First-principles data

At the DFT (r2SCAN) level, Y3NiCu2Al3 in P-62m shows an intrinsic resistivity at 300 K of 35.1 micro-ohm cm.
According to DFT (r2SCAN), MgCdZnTe3 in P1 (remark: without LO-TO splitting) has a highest-frequency Γ mode without LO–TO splitting of 258 cm-1.
According to DFT (r2SCAN), rhombohedral Nb2B in R-3m (on the lattice of Zr2B) (remark: without LO-TO splitting) has a highest-frequency Γ mode without LO–TO splitting of 631 cm-1.
At the AM05 level, trigonal Cu2Ga3 in P-3m1 (+2.25% uniaxial strain along [0001], other dimensions held) shows a density of electronic states g(E) within roughly 0.2 eV on either side of the Fermi level of 0.368 states/eV per atom, a strain energy Es of 3.552 meV/atom and a uniaxial normal stress (compression negative) of 3.205 GPa.
According to rev-vdW-DF2, tetragonal Y3Au2Si in P4/mmm (remark: doubtful: it includes the strain energy of another functional's geometry) has a ΔEf of -0.80 eV/atom.
According to DFT (PBEsol), RbKI2O6 in Pm has a minimum optical phonon frequency ω_min at the Γ point (imaginary modes negative) of -37.88 cm-1, a mean high-frequency relative permittivity of 4.021 and a mean long-wavelength refractive index of 2.005.
At the PET-OMat-S (machine-learned potential) level, tetragonal VCoGa2 in P4/mmm shows a ΔEf of -0.20 eV/atom.
At the hybrid DFT (HSE06) level, tetragonal Sr2MnSnO6 in I4/m (+1.2% biaxial strain in the (001) plane) shows a net spin moment of 0.30 Bohr magnetons per atom.
According to rVV10, trigonal InPbCrF6 in P3 (remark: without LO-TO splitting) has a highest-frequency Γ mode without LO–TO splitting of 487 cm-1.
According to DFT (r2SCAN), monoclinic InAl4Sb4P in Cm has an average volume per atom of 28.4 Å^3/atom.
At the HISS level, orthorhombic Al2Ga2N2AsSb in Pmm2 shows an average volume per atom of 18.1 Å^3/atom.
At the MS-B86bl level, trigonal SrMgS2O8 in P-3m1 shows a ΔEf of -2.01 eV/atom.
At the DFT (PBEsol) level, monoclinic Cd3HgZn2Te6 in Cm shows an electron effective mass m* of 0.04 mₑ.
At the DFT (PBEsol) level, trigonal ordered ZnS0.5Se0.5 in P3m1 (at 1 GPa) shows a calculated bandgap of 1.53 eV.
At the DFT (PBEsol) level, trigonal GaAl2P2As in P3m1 (at 1.5 GPa) shows a minimum optical phonon frequency ω_min at the Γ point (imaginary modes negative) of 64.74 cm-1, an average κL at 300 K of 38.99 W/(m K), a lattice thermal conductivity perpendicular to the c axis at 300 K of 43.20 W/(m K), a phonon thermal conductivity along the c-axis at 300 K of 30.58 W/(m K) and an average lattice thermal conductivity of the isotopically pure crystal at 300 K of 39.53 W/(m K).
At the DFT (r2SCAN) level, tetragonal Ta2SiP3 in P-4m2 shows a ΔEf of -0.62 eV/atom.